At the r2SCAN+rVV10 level, WIn31P32 (P-43m) shows a formation enthalpy of -0.31 eV/atom. According to DFT (r2SCAN), the (2 1 1) surface of cubic Cu2HfIn (Fm-3m, #225) has a surface energy per unit area of 1.67 J/m^2. At the optB86b-vdW, with faces that a learned potential relaxed and DFT didn't level, monoclinic SnTe5 (P2/m, #10) shows an E_f (5 nm NP, from slabs relaxed by MLIP, not DFT) of 0.024 eV/atom. At the DFT (r2SCAN) level, orthorhombic UMoC2 (Pnma, #62) shows a net magnetization of 0.00 μB per atom. At the r2SCAN+rVV10 level, the (101) surface of Hg7In32MoSe24 (P1) (remark: perhaps lowered by a distortion) shows a surface energy per unit area of 0.45 J/m^2. At the DFT (r2SCAN) level, orthorhombic V2Rh5Ge (Pbam, #55) shows a density of 10.50 g/cm3, a formation energy ΔE_cp relative to the most competing phases of -5 meV atom⁻¹, a cohesive energy of the solid of 5.54 eV/atom and a density of states at the Fermi level of 0.87 per eV per atom. At the r2SCAN+U, at the ground state's structure level, cubic Y2O3 (Ia-3) shows an estimated energy separation from the Ce³⁺ 5d state to the conduction band minimum of 0.74 eV. At the r2SCAN+rVV10 level, the (1 1 0) surface of tetragonal Ag2HgGeSe4 (I-4, #82) (remark: perhaps lowered by a distortion) shows a surface energy per unit area of 0.41 J/m^2.